We ran r2SCAN on HSE06 geometries on the Hf-Si pair (Hf_Al–Si_Al) in wurtzite aluminum nitride in P6₃mc, no. 186 (charge +1, spin 1/2, about C1 symmetry, nucleus: Al with 4 N at 1.86 to 1.89 Å, 3.18 Å from the atom with the most spin) (remark: sensitive to the k-mesh; the isotropic part lacks core polarization) and found that its isotropic component of the aluminum-27 hyperfine interaction is 38.5 MHz and its ²⁷Al anisotropic hyperfine constant b (A∥ = a + 2b) is 2.25 MHz.